Relaxed structures from a DFT study of these cases:
- (tert-butylimido)tris(dimethylamido)tantalum adsorbed on a full inhibitor layer of butanethiol (bound by BuSH → C4H9S* + ½ H2; 6.1 per nm²) on bare Cu(111)
- the reaction Ta(NtBu)(NMe2)3 → Ta(NtBu)(NMe2)2* + NMe2* (Ta(NtBu)(NMe2)3 = (tert-butylimido)tris(dimethylamido)tantalum) at a full inhibitor layer of butanethiol (bound by BuSH → C4H9S* + ½ H2; 6.1 per nm²) on bare Cu(111)
- the reaction [C4H9S]* + Ta(NtBu)(NMe2)3 → NMe2* + [C4H9S]Ta(NtBu)(NMe2)2 (Ta(NtBu)(NMe2)3 = (tert-butylimido)tris(dimethylamido)tantalum) at a full inhibitor layer of butanethiol (bound by BuSH → C4H9S* + ½ H2; 6.1 per nm²) on bare Cu(111)
- the reaction Ta(NtBu)(NMe2)3 → C10H26N4Ta* + H* (by C-H scission; Ta(NtBu)(NMe2)3 = (tert-butylimido)tris(dimethylamido)tantalum) at a full inhibitor layer of butanethiol (bound by BuSH → C4H9S* + ½ H2; 6.1 per nm²) on bare Cu(111)
- (tert-butylimido)tris(dimethylamido)tantalum adsorbed on a full inhibitor layer of butanethiol (bound by BuSH → C4H9S* + ½ H2; 6.1 per nm²), less one molecule per cell, on bare Cu(111)
- the reaction Ta(NtBu)(NMe2)3 → Ta(NtBu)(NMe2)2* + NMe2* (Ta(NtBu)(NMe2)3 = (tert-butylimido)tris(dimethylamido)tantalum) at a full inhibitor layer of butanethiol (bound by BuSH → C4H9S* + ½ H2; 6.1 per nm²), less one molecule per cell, on bare Cu(111)
- the reaction [C4H9S]* + Ta(NtBu)(NMe2)3 → NMe2* + [C4H9S]Ta(NtBu)(NMe2)2* (Ta(NtBu)(NMe2)3 = (tert-butylimido)tris(dimethylamido)tantalum) at a full inhibitor layer of butanethiol (bound by BuSH → C4H9S* + ½ H2; 6.1 per nm²), less one molecule per cell, on bare Cu(111)
- the reaction Ta(NtBu)(NMe2)3 → C10H26N4Ta* + H* (by C-H scission; Ta(NtBu)(NMe2)3 = (tert-butylimido)tris(dimethylamido)tantalum) at a full inhibitor layer of butanethiol (bound by BuSH → C4H9S* + ½ H2; 6.1 per nm²), less one molecule per cell, on bare Cu(111)

They can include metastable forms and reference structures, such as a clean host or a free molecule. Learned potentials proposed many of the starting structures, and made any amorphous part.

A slab (C42Cu108H99N4S8Ta), relaxed in r2SCAN+rVV10 with the first 54 atoms held:
262
Lattice="13.0813 0 0 -6.5407 11.3288 0 0 0 32.5" pbc="T T F"
Cu 2.907 0 6
Cu 7.267 0 6
Cu 11.628 0 6
Cu 0.727 1.259 6
Cu 5.087 1.259 6
Cu 9.448 1.259 6
Cu -1.454 2.518 6
Cu 2.907 2.518 6
Cu 7.267 2.518 6
Cu 0.727 3.776 6
Cu 5.087 3.776 6
Cu 9.448 3.776 6
Cu -1.454 5.035 6
Cu 2.907 5.035 6
Cu 7.267 5.035 6
Cu -3.634 6.294 6
Cu 0.727 6.294 6
Cu 5.087 6.294 6
Cu -1.454 7.553 6
Cu 2.907 7.553 6
Cu 7.267 7.553 6
Cu -3.634 8.811 6
Cu 0.727 8.811 6
Cu 5.087 8.811 6
Cu -5.814 10.07 6
Cu -1.453 10.07 6
Cu 2.907 10.07 6
Cu 1.454 0 8.056
Cu 5.814 0 8.056
Cu 10.174 0 8.056
Cu -0.727 1.259 8.056
Cu 3.634 1.259 8.056
Cu 7.994 1.259 8.056
Cu 1.454 2.518 8.056
Cu 5.814 2.518 8.056
Cu 10.174 2.518 8.056
Cu -0.727 3.776 8.056
Cu 3.634 3.776 8.056
Cu 7.994 3.776 8.056
Cu -2.907 5.035 8.056
Cu 1.454 5.035 8.056
Cu 5.814 5.035 8.056
Cu -0.727 6.294 8.056
Cu 3.634 6.294 8.056
Cu 7.994 6.294 8.056
Cu -2.907 7.553 8.056
Cu 1.454 7.553 8.056
Cu 5.814 7.553 8.056
Cu -5.087 8.811 8.056
Cu -0.727 8.811 8.056
Cu 3.634 8.811 8.056
Cu -2.907 10.07 8.056
Cu 1.454 10.07 8.056
Cu 5.814 10.07 8.056
Cu 0.011 0 10.111
Cu 4.35 0.008 10.129
Cu 2.174 1.267 10.139
Cu 6.514 1.261 10.133
Cu 10.87 1.259 10.127
Cu -0.008 2.487 10.086
Cu 4.334 2.516 10.055
Cu 8.698 2.494 10.092
Cu 2.171 3.735 10.097
Cu 10.895 3.746 10.094
Cu 6.565 3.772 10.134
Cu -0.005 5.009 10.077
Cu 4.344 5.021 10.064
Cu 8.717 5.045 10.096
Cu -2.193 6.295 10.126
Cu 2.193 6.255 10.115
Cu 6.536 6.286 10.075
Cu 0.001 7.538 10.082
Cu -4.346 7.559 10.111
Cu 4.353 7.554 10.075
Cu -2.163 8.81 10.129
Cu 2.173 8.798 10.136
Cu 6.531 8.816 10.148
Cu -4.36 10.063 10.092
Cu -0.006 10.055 10.095
Cu 4.348 10.055 10.088
Cu 2.178 11.302 10.129
Cu 2.884 0.017 12.128
Cu 0.694 3.755 12.076
Cu 5.122 3.818 12.059
Cu 9.45 3.775 12.056
Cu -1.458 5.021 12.098
Cu 0.751 6.213 12.1
Cu 5.067 6.277 12.058
Cu 2.891 7.426 12.134
Cu 7.271 7.538 12.104
Cu -3.581 8.8 12.146
Cu 0.756 8.76 12.146
Cu 0.696 11.319 12.107
Cu 5.05 11.308 12.066
Cu 9.441 1.241 12.198
Cu 0.707 1.275 12.175
Cu 4.987 1.36 12.169
Cu 7.253 2.539 12.218
Cu 11.583 2.537 12.202
Cu 2.904 4.905 12.179
Cu 7.225 5.046 12.183
Cu -3.597 6.312 12.219
Cu -1.418 7.475 12.169
Cu 5.095 8.762 12.174
Cu 2.898 10.057 12.212
Cu 7.211 10.088 12.182
Cu -1.454 10.198 12.179
S 3.63 2.869 13.421
S -0.68 8.956 13.876
S -4.401 10.191 13.923
S 8.147 1.533 14.048
S 8.212 5.811 14.037
S 3.767 8.948 14.005
S -0.327 2.063 14.072
H -1.281 4.78 14.341
H 1.153 3.958 14.44
H 7.531 8.066 14.627
H 9.423 3.489 14.713
H 4.219 5.411 14.655
H 5.272 10.741 14.659
H 1.86 0.965 15.036
H 5.448 3.189 14.97
C 0.32 3.527 15.007
H 1.172 10.005 15.02
C 4.364 3.307 15.056
H 0.68 6.192 15.057
H 6.341 6.855 15.134
C 7.406 7.092 15.103
C 9.131 2.571 15.226
C 4.778 9.932 15.204
C 2.437 0.073 15.293
H 3.501 0.315 15.266
C -0.73 4.588 15.277
H 10.039 2.004 15.447
C 0.278 9.484 15.368
C 3.988 4.719 15.477
H 2.905 4.778 15.631
H 5.555 9.255 15.573
H -0.875 6.687 15.674
H -0.772 11.305 15.731
H 3.992 2.565 15.768
C -0.118 5.901 15.757
H 0.732 3.115 15.934
H -3.303 8.192 15.851
H 0.582 8.561 15.867
H 3.128 11.093 15.93
H -1.47 4.219 15.995
H -3.063 6.474 15.971
H 7.454 3.47 16.215
C -0.579 10.361 16.256
C 3.931 10.469 16.34
H -1.552 9.882 16.422
C 8.338 2.877 16.481
H 5.776 5.285 16.527
C 8.035 7.106 16.489
C -3.537 7.322 16.475
H -5.513 10.36 16.526
C -4.527 10.827 16.63
C 4.708 5.178 16.742
H 11.731 0.826 16.794
H 7.967 1.943 16.921
H 3.444 9.639 16.867
H -3.836 10.032 16.925
H 4.331 6.178 16.989
H 7.802 6.173 17.017
H 9.467 4.602 17.08
H 7.556 7.915 17.06
C 0.415 5.85 17.181
H 1.189 5.089 17.312
C 4.777 11.282 17.316
H 1.068 11.089 17.437
H 1.163 1.276 17.487
C 9.17 3.639 17.509
H 0.854 6.806 17.479
C 0.076 10.655 17.602
H 5.641 10.68 17.621
C 1.952 0.555 17.728
H 10.101 3.095 17.704
H 2.889 1.125 17.754
H 5.04 3.291 17.762
H -1.873 7.673 17.825
H 5.559 1.191 17.873
C 4.526 4.241 17.926
H -0.39 5.619 17.884
C -2.95 7.489 17.869
H 3.468 4.033 18.116
H 0.243 9.714 18.142
H 9.657 0.965 18.279
C 5.758 0.272 18.431
H 5.124 7.692 18.409
H -3.415 8.327 18.398
H -3.107 6.593 18.479
C 10.541 0.382 18.55
H 7.49 4.409 18.649
H -1.749 11.146 18.667
C 8.419 3.856 18.816
H 4.934 4.673 18.844
H 0.76 2.955 19.127
H -5.776 10.682 19.087
H 3.65 10.839 19.107
C -4.852 11.268 19.096
H 11.152 0.993 19.221
H 8.147 2.899 19.272
H 6.232 0.558 19.372
H 7.306 6.955 19.384
S 2.968 7.942 19.375
C 4.806 8.073 19.383
H 5.026 9.143 19.414
H -4.041 10.591 19.383
H 9.016 4.413 19.54
H -0.077 4.39 19.732
H 1.596 0.699 19.873
Cu 2.409 5.961 19.922
H 3.143 2.555 19.989
C 0.677 3.646 19.99
H -1.537 8.554 20.069
N 1.927 4.265 20.334
C 7.029 7.404 20.344
H 7.348 8.452 20.294
H 1.535 10.731 20.267
H 5.185 6.295 20.522
C 5.512 7.341 20.506
H -0.466 9.79 20.741
H 0.276 3.042 20.828
C 2.883 3.288 20.778
H -1.35 6.259 20.829
C -0.974 8.849 20.963
H 9.16 0.508 21.107
H 3.819 3.759 21.089
H 8.848 6.73 21.32
N -0.031 7.809 21.342
C 1.791 11.131 21.252
H 7.47 5.645 21.533
C 7.767 6.696 21.472
H 5.21 7.766 21.469
H 7.469 0.367 21.63
H 2.507 2.698 21.636
Ta 1.898 8.192 21.61
C -0.716 6.571 21.67
H -1.697 9.041 21.768
H 0.004 5.778 21.865
N 2.172 10.067 22.168
H 7.549 7.158 22.437
H -1.365 6.699 22.547
H 4.324 5.24 22.625
N 2.555 7.221 22.94
H 1.861 4.66 22.982
H 3.575 11.205 23.255
C 2.675 10.598 23.421
C 4.338 5.716 23.606
H 5.072 6.523 23.588
C 2.947 6.264 23.94
H 1.928 11.244 23.9
C 1.932 5.117 23.972
H 2.919 9.783 24.098
H 4.648 4.978 24.348
H 0.947 5.496 24.251
H 2.23 4.357 24.698
C 2.987 6.967 25.302
H 3.723 7.774 25.292
H 2.01 7.392 25.538
H 3.26 6.261 26.089

A slab (C42Cu108H99N4S8Ta), relaxed in r2SCAN+rVV10 with the first 54 atoms held:
262
Lattice="13.0813 0 0 -6.5407 11.3288 0 0 0 32.5" pbc="T T F"
Cu 2.907 0 6
Cu 7.267 0 6
Cu 11.628 0 6
Cu 0.727 1.259 6
Cu 5.087 1.259 6
Cu 9.448 1.259 6
Cu -1.454 2.518 6
Cu 2.907 2.518 6
Cu 7.267 2.518 6
Cu 0.727 3.776 6
Cu 5.087 3.776 6
Cu 9.448 3.776 6
Cu -1.454 5.035 6
Cu 2.907 5.035 6
Cu 7.267 5.035 6
Cu -3.634 6.294 6
Cu 0.727 6.294 6
Cu 5.087 6.294 6
Cu -1.454 7.553 6
Cu 2.907 7.553 6
Cu 7.267 7.553 6
Cu -3.634 8.811 6
Cu 0.727 8.811 6
Cu 5.087 8.811 6
Cu -5.814 10.07 6
Cu -1.453 10.07 6
Cu 2.907 10.07 6
Cu 1.454 0 8.056
Cu 5.814 0 8.056
Cu 10.174 0 8.056
Cu -0.727 1.259 8.056
Cu 3.634 1.259 8.056
Cu 7.994 1.259 8.056
Cu 1.454 2.518 8.056
Cu 5.814 2.518 8.056
Cu 10.174 2.518 8.056
Cu -0.727 3.776 8.056
Cu 3.634 3.776 8.056
Cu 7.994 3.776 8.056
Cu -2.907 5.035 8.056
Cu 1.454 5.035 8.056
Cu 5.814 5.035 8.056
Cu -0.727 6.294 8.056
Cu 3.634 6.294 8.056
Cu 7.994 6.294 8.056
Cu -2.907 7.553 8.056
Cu 1.454 7.553 8.056
Cu 5.814 7.553 8.056
Cu -5.087 8.811 8.056
Cu -0.727 8.811 8.056
Cu 3.634 8.811 8.056
Cu -2.907 10.07 8.056
Cu 1.454 10.07 8.056
Cu 5.814 10.07 8.056
Cu 0.011 0.001 10.112
Cu 4.352 0.007 10.134
Cu 2.176 1.266 10.143
Cu 6.514 1.262 10.133
Cu 10.869 1.26 10.127
Cu -0.007 2.487 10.086
Cu 4.335 2.516 10.056
Cu 8.697 2.496 10.092
Cu 2.173 3.736 10.099
Cu 10.896 3.747 10.095
Cu 6.564 3.774 10.135
Cu -0.005 5.009 10.077
Cu 4.345 5.022 10.066
Cu 8.718 5.046 10.095
Cu -2.193 6.295 10.129
Cu 2.194 6.255 10.117
Cu 6.536 6.286 10.076
Cu 0.002 7.537 10.082
Cu -4.345 7.559 10.112
Cu 4.353 7.555 10.075
Cu -2.162 8.81 10.131
Cu 2.173 8.797 10.135
Cu 6.53 8.82 10.146
Cu -4.359 10.064 10.094
Cu -0.005 10.056 10.097
Cu 4.348 10.057 10.087
Cu 2.177 11.303 10.126
Cu 2.886 0.014 12.136
Cu 0.698 3.754 12.076
Cu 5.122 3.82 12.062
Cu 9.453 3.774 12.055
Cu -1.455 5.02 12.101
Cu 0.753 6.21 12.1
Cu 5.069 6.278 12.059
Cu 2.893 7.422 12.138
Cu 7.268 7.545 12.096
Cu -3.579 8.797 12.146
Cu 0.757 8.758 12.144
Cu 0.695 11.32 12.107
Cu 5.05 11.31 12.066
Cu 9.438 1.244 12.198
Cu 0.71 1.275 12.176
Cu 4.988 1.359 12.17
Cu 7.254 2.543 12.215
Cu 11.585 2.536 12.201
Cu 2.908 4.904 12.184
Cu 7.229 5.05 12.184
Cu -3.601 6.308 12.224
Cu -1.418 7.474 12.172
Cu 5.09 8.765 12.175
Cu 2.895 10.064 12.203
Cu 7.21 10.088 12.184
Cu -1.449 10.192 12.188
S 3.649 2.856 13.434
S -0.664 8.944 13.884
S -4.401 10.178 13.925
S 8.126 1.517 14.044
S 8.243 5.748 14.048
S 3.736 8.946 13.992
S -0.327 2.051 14.07
H -1.234 4.801 14.323
H 1.169 3.931 14.449
H 7.57 8.011 14.619
H 9.458 3.429 14.721
H 4.133 5.381 14.733
H 5.255 10.716 14.669
H 5.501 3.22 14.933
C 0.327 3.509 15.009
H 1.169 10.015 15.033
H 1.834 0.931 15.069
C 4.416 3.278 15.059
H 6.366 6.811 15.118
C 7.433 7.04 15.097
C 9.143 2.515 15.229
H 0.73 6.163 15.153
C 4.763 9.899 15.204
C 2.425 0.045 15.311
H 3.486 0.302 15.284
C -0.715 4.578 15.272
H 10.036 1.922 15.439
C 0.293 9.467 15.379
C 3.985 4.654 15.542
H 5.54 9.211 15.551
H -0.845 6.668 15.711
H 4.107 2.495 15.756
H 2.911 4.647 15.758
C -0.103 5.87 15.807
H -0.798 11.255 15.783
H 0.727 3.092 15.939
H -3.287 8.146 15.87
H 0.624 8.542 15.858
H -1.484 4.201 15.955
H -3.045 6.428 15.992
H 3.117 11.044 15.962
H 7.494 3.445 16.237
C -0.576 10.308 16.29
C 3.927 10.418 16.355
C 8.368 2.833 16.492
H 5.801 5.267 16.514
C 8.047 7.054 16.489
C -3.526 7.275 16.491
H -1.536 9.804 16.459
H -5.503 10.291 16.533
C -4.524 10.77 16.641
H 11.725 0.775 16.814
C 4.75 5.11 16.781
H 7.982 1.905 16.934
H 3.449 9.58 16.878
H -3.82 9.98 16.918
H 7.813 6.119 17.013
H 9.531 4.537 17.088
H 4.348 6.086 17.08
H 7.559 7.859 17.059
C 0.363 5.773 17.253
C 4.779 11.225 17.331
H 1.135 5.012 17.397
H 1.146 1.193 17.536
C 9.23 3.574 17.513
H 1.071 11.049 17.462
H 0.781 6.722 17.603
C 0.089 10.596 17.633
H 5.647 10.623 17.626
H 10.157 3.014 17.683
H 5.202 3.212 17.731
C 1.944 0.475 17.761
H 2.875 1.054 17.799
H 5.546 1.112 17.942
C 4.665 4.138 17.948
H -0.475 5.516 17.908
C -2.959 7.44 17.893
H -1.88 7.616 17.868
H 3.626 3.893 18.187
H 0.278 9.651 18.159
H 9.667 0.901 18.315
H 5.15 7.655 18.435
H -3.428 8.28 18.415
C 5.766 0.189 18.484
H -3.135 6.545 18.5
C 10.55 0.312 18.575
H 7.596 4.375 18.698
H -1.731 11.045 18.726
C 8.509 3.788 18.837
H 5.11 4.562 18.852
H -5.76 10.541 19.085
H 3.657 10.762 19.12
C -4.852 11.15 19.114
H 11.165 0.911 19.252
H 0.73 2.76 19.316
H 8.215 2.832 19.282
H 6.248 0.469 19.423
H 7.316 6.887 19.392
S 2.987 7.869 19.392
C 4.824 8.004 19.418
H -4.026 10.489 19.39
H 5.044 9.071 19.487
H 9.138 4.314 19.559
H -0.03 4.295 19.746
H 1.571 0.561 19.907
Cu 2.436 5.883 19.931
H 3.111 2.382 20.059
C 0.703 3.562 20.079
H -1.532 8.522 20.117
N 1.991 4.166 20.281
H 1.549 10.656 20.326
C 7.037 7.289 20.372
H 7.366 8.335 20.376
H 5.185 6.188 20.5
C 5.519 7.232 20.522
C 2.942 3.207 20.776
H -1.335 6.2 20.806
H -0.442 9.735 20.798
H 0.313 3.092 21.004
H 3.916 3.669 20.954
C -0.958 8.798 21.011
H 9.216 0.4 21.154
H 8.844 6.554 21.327
C 1.838 11.037 21.31
N -0.024 7.742 21.365
H 7.46 5.466 21.467
C 7.761 6.517 21.466
H 5.213 7.627 21.497
Ta 1.913 8.085 21.633
H 7.537 0.284 21.718
H 2.617 2.734 21.723
C -0.72 6.504 21.665
H -1.672 8.983 21.824
H -0.008 5.706 21.873
N 2.221 9.953 22.202
H -1.39 6.625 22.528
H 7.536 6.927 22.454
H 4.278 5.079 22.624
H 1.805 4.556 22.969
N 2.555 7.095 22.956
H 3.657 11.062 23.274
C 2.757 10.459 23.452
C 4.302 5.545 23.609
H 5.055 6.335 23.6
C 2.925 6.122 23.948
C 1.882 4.998 23.965
H 2.025 11.104 23.957
H 3.009 9.632 24.11
H 0.906 5.397 24.246
H 4.595 4.793 24.345
H 2.161 4.222 24.682
C 2.977 6.811 25.316
H 3.735 7.596 25.319
H 2.01 7.26 25.55
H 3.225 6.09 26.099

A slab (C32Cu108H72S8), relaxed in r2SCAN+rVV10 with the first 54 atoms held:
220
Lattice="13.0813 0 0 -6.5407 11.3288 0 0 0 27.5" pbc="T T F"
Cu 2.907 0 6
Cu 7.267 0 6
Cu 11.628 0 6
Cu 0.727 1.259 6
Cu 5.087 1.259 6
Cu 9.448 1.259 6
Cu -1.454 2.518 6
Cu 2.907 2.518 6
Cu 7.267 2.518 6
Cu 0.727 3.776 6
Cu 5.087 3.776 6
Cu 9.448 3.776 6
Cu -1.454 5.035 6
Cu 2.907 5.035 6
Cu 7.267 5.035 6
Cu -3.634 6.294 6
Cu 0.727 6.294 6
Cu 5.087 6.294 6
Cu -1.454 7.553 6
Cu 2.907 7.553 6
Cu 7.267 7.553 6
Cu -3.634 8.811 6
Cu 0.727 8.811 6
Cu 5.087 8.811 6
Cu -5.814 10.07 6
Cu -1.453 10.07 6
Cu 2.907 10.07 6
Cu 1.454 0 8.055
Cu 5.814 0 8.055
Cu 10.174 0 8.055
Cu -0.727 1.259 8.055
Cu 3.634 1.259 8.055
Cu 7.994 1.259 8.055
Cu 1.454 2.518 8.055
Cu 5.814 2.518 8.055
Cu 10.174 2.518 8.055
Cu -0.727 3.776 8.055
Cu 3.634 3.776 8.055
Cu 7.994 3.776 8.055
Cu -2.907 5.035 8.055
Cu 1.454 5.035 8.055
Cu 5.814 5.035 8.055
Cu -0.727 6.294 8.055
Cu 3.634 6.294 8.055
Cu 7.994 6.294 8.055
Cu -2.907 7.553 8.055
Cu 1.454 7.553 8.055
Cu 5.814 7.553 8.055
Cu -5.087 8.811 8.055
Cu -0.727 8.811 8.055
Cu 3.634 8.811 8.055
Cu -2.907 10.07 8.055
Cu 1.454 10.07 8.055
Cu 5.814 10.07 8.055
Cu 2.182 1.248 10.146
Cu 10.899 1.25 10.14
Cu 6.537 1.253 10.126
Cu 0.001 2.504 10.074
Cu 4.362 2.518 10.123
Cu 8.725 2.521 10.12
Cu 2.186 3.747 10.103
Cu 6.521 3.749 10.13
Cu 10.899 3.758 10.105
Cu -0.043 5.037 10.105
Cu 4.341 5.01 10.084
Cu 8.741 5.023 10.098
Cu -2.182 6.313 10.092
Cu 2.142 6.278 10.058
Cu 6.544 6.302 10.088
Cu -0.037 7.541 10.078
Cu 4.361 7.54 10.085
Cu 8.719 7.53 10.102
Cu -2.189 8.786 10.121
Cu 2.161 8.821 10.085
Cu 6.514 8.805 10.145
Cu -4.361 10.067 10.106
Cu -0.017 10.062 10.092
Cu 4.367 10.066 10.124
Cu -2.169 11.297 10.115
Cu 2.189 11.315 10.105
Cu 6.554 11.3 10.116
Cu 2.843 7.486 12.013
Cu 5.098 1.254 12.14
Cu -1.416 2.59 12.143
Cu 0.724 3.837 12.094
Cu 7.305 5.034 12.058
Cu -1.461 5.075 12.121
Cu 2.845 5.078 12.117
Cu 0.67 6.315 12.134
Cu 5.119 6.251 12.072
Cu -3.592 6.351 12.134
Cu -3.635 8.792 12.101
Cu 0.741 8.775 12.083
Cu 0.709 11.267 12.107
Cu 9.477 1.243 12.159
Cu 0.736 1.281 12.151
Cu 2.877 2.618 12.193
Cu 7.26 2.57 12.196
Cu 5.088 3.811 12.229
Cu 9.47 3.752 12.186
Cu 7.291 7.497 12.19
Cu 5.044 8.748 12.214
Cu -1.452 10.001 12.198
Cu -5.787 10.075 12.192
Cu 2.903 10.06 12.161
Cu -3.614 11.249 12.153
Cu 5.107 11.253 12.159
S -0.781 8.351 13.661
S 3.608 1.24 13.881
S 8.043 1.32 13.928
S 12.252 1.294 13.912
S 10.115 5.112 13.959
Cu 4.001 6.87 14.107
S 7.283 8.784 14.051
S 3.505 8.978 14.119
S 4.831 4.877 14.31
H 6.943 5.955 14.833
H -0.964 4.126 14.902
H 7.043 4.188 14.879
H -0.867 5.901 14.857
H -3.722 9.58 15.035
H 0.606 9.849 14.979
C -1.506 5.052 15.113
H 5.323 2.22 15.24
H 1.003 2.254 15.162
C 6.442 5.05 15.188
H -3.888 7.817 15.18
C 0.146 8.874 15.167
H 0.998 0.489 15.254
H 5.42 0.452 15.262
C 4.74 1.303 15.344
C 0.368 1.38 15.326
H 9.985 1.468 15.339
H 9.078 2.981 15.329
H 0.959 8.148 15.263
C -4.417 8.77 15.28
C 8.983 1.896 15.422
H 5.178 10.116 15.415
C 4.163 9.785 15.641
H 3.525 10.655 15.809
C -0.697 8.889 16.428
H -1.41 9.72 16.39
C -1.986 5.12 16.549
H -1.299 7.975 16.485
H 3.286 0.393 16.628
H 8.023 0.406 16.625
C 3.931 1.28 16.625
C -0.38 1.448 16.644
H 3.262 2.147 16.64
H -1.043 2.321 16.648
H 4.791 7.977 16.582
H 12.052 0.572 16.736
C 8.278 1.471 16.695
C 6.241 5.072 16.691
H -2.639 5.993 16.669
C -5.03 8.94 16.662
H -5.559 9.9 16.703
H 7.326 2.003 16.784
H 10.473 4.246 16.765
H 7.283 8.17 16.809
C 4.121 8.818 16.806
H 3.115 8.394 16.896
H 5.694 4.172 16.997
H 5.606 5.922 16.968
H 8.219 4.346 17.064
H 8.077 6.08 17.172
H -0.187 4.335 17.444
C 7.57 5.146 17.432
H -0.243 6.082 17.372
C -0.854 5.195 17.567
H 0.816 9.896 17.579
H -3.463 7.926 17.734
H 0.88 8.152 17.681
C 0.187 9.002 17.669
H -3.272 9.662 17.67
H 5.521 0.452 17.817
H 1.238 0.651 17.817
H 10.088 1.198 17.823
C 0.555 1.507 17.848
H 1.188 2.398 17.774
C -4.017 8.87 17.798
C 4.804 1.279 17.876
C 9.122 1.698 17.947
H 5.406 2.194 17.897
H 5.533 9.872 18.04
H 9.348 2.764 18.055
C 4.523 9.458 18.13
H 3.858 10.303 18.34
C 7.416 5.03 18.941
C -1.396 5.236 18.991
C -0.585 9.043 18.98
H -1.256 9.903 19.024
H -2.065 6.091 19.127
H 5.134 7.617 19.091
H -1.195 8.145 19.1
H 8.252 0.114 19.151
H 3.389 0.269 19.178
C 3.995 1.178 19.162
C 8.442 1.19 19.212
C -0.197 1.516 19.172
H -0.867 2.376 19.234
H 6.954 4.077 19.214
H -1.978 4.337 19.211
C -4.669 8.989 19.168
H 12.275 0.616 19.285
H 3.314 2.027 19.262
H 6.778 5.826 19.336
H 7.7 8.177 19.333
C 4.475 8.467 19.283
H -5.218 9.931 19.263
H 7.478 1.682 19.366
H 3.463 8.074 19.418
H 8.38 5.092 19.451
H -0.599 5.311 19.733
H 0.09 9.105 19.836
H 4.643 1.162 20.041
H 0.489 1.565 20.021
H -3.928 8.954 19.97
H 9.056 1.371 20.096
H 4.787 8.925 20.224
